DFT results

According to RPBE on rescaled r²SCAN geometries, a free-standing (111) slab, 0.48 nm thick, of tantalum [Im$\bar{3}$m] (thickness of 5 atomic planes) (remark: functionals differ widely on its moments) has a highest atom-resolved magnetic moment of 0.00 Bohr magnetons.
At the DFT (r2SCAN) level, a free-standing [111] NW (diameter 1.73 nm) of niobium [Im$\bar{3}$m] (periodic cell containing 37 atoms) (remark: magnetic here, unlike the bulk, perhaps spuriously; functionals differ widely on its moments; its moments gain little, and may vanish with more k-points; another spin state competes) shows a highest atom-resolved magnetic moment of 0.14 Bohr magnetons, a lowest signed atom-resolved magnetic moment (positive along the largest moment) of -0.10 Bohr magnetons and a summed site magnetic moments Σm_i per 37-atom cell of 0.02 Bohr magnetons.
According to DFT (r2SCAN), a free-standing (0001) slab, 1.3 nm thick, of tantalum nitride [P$\bar{6}$m2] (atomic layers: 9, termination: Ta on both faces) (remark: magnetic here, unlike the bulk, perhaps spuriously; functionals differ widely on its moments; another spin state competes) has a highest atom-resolved magnetic moment of 0.21 Bohr magnetons, a lowest signed atom-resolved magnetic moment (positive along the largest moment) of 0.00 Bohr magnetons and a summed site magnetic moments Σm_i per 9-atom cell of 0.44 Bohr magnetons.
According to RPBE on rescaled r²SCAN geometries, a free-standing (10$\bar{1}$0) slab, 3.09 nm thick, of osmium [P6$_{3}$/mmc] (26 atomic layers, Os termination top and bottom, bulk-truncated d$_{12}$ = 0.79 Å) (remark: functionals differ widely on its moments) has a highest atom-resolved magnetic moment of 0.15 Bohr magnetons, a lowest signed atom-resolved magnetic moment (positive along the largest moment) of -0.01 Bohr magnetons and a summed site magnetic moments Σm_i per 26-atom cell of 0.30 Bohr magnetons.
At the DFT (r2SCAN) level, a free-standing [0001] NW (diameter 1.56 nm) of molybdenum phosphide [P$\bar{6}$m2] (modeled as a periodic Mo$_{21}$P$_{21}$ cell of 42 atoms) (remark: magnetic here, unlike the bulk, perhaps spuriously; functionals differ widely on its moments; its moments gain little, and may vanish with more k-points) shows a highest atom-resolved magnetic moment of 1.02 Bohr magnetons, a lowest signed atom-resolved magnetic moment (positive along the largest moment) of -0.17 Bohr magnetons and a summed site magnetic moments Σm_i per 42-atom cell of 1.75 Bohr magnetons.
According to RPBE on rescaled r²SCAN geometries, a free-standing (110) slab, 0.21 nm thick, of ruthenium aluminide [Pm$\bar{3}$m] (1 ML thick) has a highest atom-resolved magnetic moment of 1.36 Bohr magnetons, a lowest signed atom-resolved magnetic moment (positive along the largest moment) of -0.03 Bohr magnetons and a summed site magnetic moments Σm_i per 2-atom cell of 1.33 Bohr magnetons.
At the PBEsol on rescaled r²SCAN geometries level, a free-standing [001] NW (diameter 0.42 nm) of iridium monosilicide [Pnma] (modeled as a periodic Ir$_{3}$Si$_{3}$ cell of 6 atoms) (remark: partly reconstructed from the ideal cut) shows a highest atom-resolved magnetic moment of 0.32 Bohr magnetons, a lowest signed atom-resolved magnetic moment (positive along the largest moment) of 0.01 Bohr magnetons and a summed site magnetic moments Σm_i per 6-atom cell of 0.70 Bohr magnetons.
According to DFT (r2SCAN), a free-standing (110) slab, 0.67 nm thick, of rhodium metal [Fm$\bar{3}$m] (5 atomic planes, ordered array of 9.8 Cl adatoms per nm² on the upper surface) (remark: magnetic here, unlike the bulk, perhaps spuriously; functionals differ widely on its moments) has a highest atom-resolved magnetic moment of 0.98 Bohr magnetons, a lowest signed atom-resolved magnetic moment (positive along the largest moment) of 0.00 Bohr magnetons and a summed site magnetic moments Σm_i per 6-atom cell of 2.24 Bohr magnetons.
According to DFT (r2SCAN), a free-standing [2$\bar{1}$$\bar{1}$0] NW (diameter 0.47 nm) of palladium silicide [P$\bar{6}$2m] (modeled as a periodic Pd$_{5}$Si$_{3}$ cell of 8 atoms) (remark: partly reconstructed from the ideal cut; magnetic here, unlike the bulk, perhaps spuriously; functionals differ widely on its moments) has a highest atom-resolved magnetic moment of 0.11 Bohr magnetons, a lowest signed atom-resolved magnetic moment (positive along the largest moment) of 0.03 Bohr magnetons and a summed site magnetic moments Σm_i per 8-atom cell of 0.69 Bohr magnetons.
According to RPBE on rescaled r²SCAN geometries, a free-standing (100) slab, 0.66 nm thick, of cobalt monosilicide [P2$_{1}$3] (film of 12 atomic layers, two mixed Co/Si surfaces cut 0.87 Å above the underlying Co/Si layer, top surface covered with an ordered fluorine adlayer of 5.2 atoms nm⁻²) (remark: functionals differ widely on its moments) has a highest atom-resolved magnetic moment of 0.31 Bohr magnetons, a lowest signed atom-resolved magnetic moment (positive along the largest moment) of -0.12 Bohr magnetons and a summed site magnetic moments Σm_i per 13-atom cell of 1.02 Bohr magnetons.
According to PBEsol on rescaled r²SCAN geometries, a free-standing [110] NW (diameter 0.76 nm) of titanium aluminide [P4/mmm] (indices of the four-atom cell, 8 atoms per repeat, as Al4Ti4) has a highest atom-resolved magnetic moment of 0.71 Bohr magnetons, a lowest signed atom-resolved magnetic moment (positive along the largest moment) of -0.02 Bohr magnetons and a summed site magnetic moments Σm_i per 8-atom cell of 2.83 Bohr magnetons.
At the DFT (r2SCAN) level, a free-standing [110] NW (diameter 0.98 nm) of titanium nitride [Fm$\bar{3}$m] (modeled as a periodic Ti$_{12}$N$_{12}$ cell of 24 atoms) (remark: a lower magnetic state may have been missed; magnetic here, unlike the bulk, perhaps spuriously) shows a highest atom-resolved magnetic moment of 0.78 Bohr magnetons, a lowest signed atom-resolved magnetic moment (positive along the largest moment) of -0.78 Bohr magnetons and a summed site magnetic moments Σm_i per 24-atom cell of 0.02 Bohr magnetons.